First-principles data

| Crystal | System | Theory | Remark | Isotropic part of the ¹³⁹La hyperfine tensor [MHz] | Lanthanum-139 axial hyperfine parameter b (with A∥ = a + 2b) [MHz] |
|---|---|---|---|---|---|
| hexagonal lanthana | Al_La–Al_La complex, charge +1, spin 1/2, about C1 symmetry, nucleus: La with 7 O at 2.35 to 2.88 Å, 2.75 Å from the atom with the most spin, mean of 2 alike | PBEsol on HSE06 geometries | the isotropic part lacks core polarization | -13.2 | -0.51 |